We ran PBEsol on the C-covered Rh(111) surface at θ = 0.25 ML (remark: the added element's arrangement is assumed) and found that its d-band centre of top-layer Rh relative to the Fermi level is -1.94 eV.